Calculated properties

A freestanding 0.18 nm (100) film of Cu in Fm-3m (1-atom-thick layer) was studied in DFT-r2SCAN (remark: not checked against measurements), where its energy per atom relative to the bulk crystal at 0 K equals 1.373 eV atom⁻¹ and its excess energy per unit nominal surface area at 0 K equals 1.72 J m-2.
Within rev-vdW-DF2//r2SCAN+rVV10, the reaction [C6H6N]* + Mo(MeCp)(CO)2(NO) → [C6H6N]Mo(MeCp)(CO)(NO)* + CO (Mo(MeCp)(CO)2(NO) = dicarbonyl(methylcyclopentadienyl)(nitrosyl)molybdenum) at a full inhibitor layer of aniline (bound by aniline + OH* → C6H6N* + H2O; 4.5 per nm²), less one molecule per cell, on amorphous Al2O3 with 7.2 OH/nm² (1.11 nm² of surface per supercell) (remark: not checked against measurements; one patch of a glass that a learned potential made; the slab has a lower form) is found to have a ΔE_rxn (separated reactants → adsorbed products) of 0.65 eV and a reaction energy to the fully separated products, referenced to the separated reactants of 0.75 eV.
Within optB88-vdW//rev-vdW-DF2, NH3 adlayer on the Al-terminated Al3Ti (110) facet (slab area 1.4 × 10⁻¹⁴ cm² per cell) (remark: not checked against measurements; at best metastable in rev-vdW-DF2) is found to have an integral adsorption energy per adsorbate at 5.7 nm⁻² (negative if bound) of -0.51 eV.
An H atom (neighbours Zn at 1.63 Å (which has 3 O), Zn at 1.75 Å (3 O); nearest O at 2.43 and 2.50 Å) at interstitial H (charge -1; as H on metal; nearest metals Zn at 1.6 Å, Zn at 1.7 Å, In at 2.6 Å, In at 2.7 Å and In at 3.5 Å) in non-crystalline In–Ga–Zn oxide with [In]:[Ga]:[Zn] = 3:1:1 was studied in DFT-r2SCAN (remark: such values missed their lab check, which had only other elements; a learned potential made the glass; usually not the lowest form at this charge; includes a lasting rearrangement of the glass), where its quadrupolar coupling C_Q(²H) equals 0.048 MHz and its asymmetry parameter of the nuclear quadrupole interaction equals 0.81.